Compound, Space group, Theory, Result
CaTiS3, #1, r2SCAN, elastic constant (C44) 12.4 GPa; elastic constant (C55) 10.6 GPa; elastic constant (C66) 23.2 GPa; elastic constant (C14) -1.5 GPa; elastic constant (C15) 3.5 GPa; elastic constant (C16) 7.6 GPa
RaSr3Mn4O12, P-6m2, r2SCAN+U, largest spin moment within a sphere 2.55 μB; mean spin splitting in the top 1 eV of filled states 0.009 eV; mean spin splitting in the bottom 1 eV of empty states 0.003 eV; best other order less best altermagnet 2.1 meV per magnetic atom
CsLiRe2O8, P-3m1, r2SCAN shifted to the HSE06 gap, refractive index at 589 nm (across c) 1.80; refractive index at 589 nm (along c) 1.79
Cs2Se2S, Cmc21, r2SCAN+rVV10, energy above hull 32 meV/atom; cohesive energy 2.99 eV/atom; density 4.14 g/cm³